m-hafnium dioxide, H_i-Ta_Hf pair, charge -1, spin 1/2, about C1 symmetry, nucleus: Hf with 7 O at 2.07 to 2.25 Å, 3.49 Å from the atom with the most spin by DFT-HSE06 (remark: hardly checked against measurements for such a metal; the isotropic part lacks core polarization) => smallest-magnitude principal value of the ¹⁷⁷Hf hyperfine tensor 8.23 MHz, ¹⁷⁷Hf principal hyperfine coupling constant (middle by magnitude) 8.60 MHz, ¹⁷⁷Hf HFC principal value Aii (greatest in magnitude) 9.07 MHz